DFT results

AlMg4NaP4 in C2/m was studied in r²SCAN, where its cell volume per atom equals 20.2 Å^3/atom. Within r²SCAN, O11P2Si2Zn2 in C2 is found to have a cell volume per atom of 14.3 Å^3/atom. Ba3I2O5W in Imm2 was studied in r²SCAN, where its cell volume per atom equals 24.7 Å^3/atom. Within r2SCAN+U, Ac2CoGaO6 in Fm-3m is found to have a cell volume per atom of 11.9 Å^3/atom.